First-principles data

HSE12s gives the (11-20) surface of LaScSe2 [R-3m] (4.0 Å film) a computed band gap E_g of 0.00 eV. r2SCAN gives MgHgPb2P4 [I-4] an elastic stiffness c44 of 35.15 GPa, an isotropic Poisson ratio (VRH) of 0.301, an aggregate compressional wave velocity V_P of 3.885 km/s, a transverse elastic wave velocity in the polycrystal of 2.072 km/s and a Debye temperature derived from elastic moduli of 230.5 K. LAK predicts that V3PtS7Te [R3m] has a computed band gap E_g of 0.00 eV. r2SCAN predicts that Ba2Au5Sb3 [P-4m2] has an atomic volume of 27.4 Å³ per atom.